Within PET-OMAD-S (machine-learned potential), β-SrBr2 (Fm-3m) is found to have a mean lattice thermal conductivity at 300 K of 1.336 W/(m K) and a mean lattice thermal conductivity at 300 K with a single isotope of each element of 1.338 W/(m K).